DFT results

Calculations on a (111)-oriented film of MnCs2Br6 (roughly 12 angstroms thick, using the ordered phase's crystallographic axes, outermost cesium atoms replaced by thallium) with DFT (r2SCAN) yield a CBM depth below vacuum of 6.08 eV.
With vdW-DF2, we obtain for the (1 0 1) facet of powellite (MoCaO4) (9.5 Å thick layer) a CBM depth below vacuum of 2.77 eV.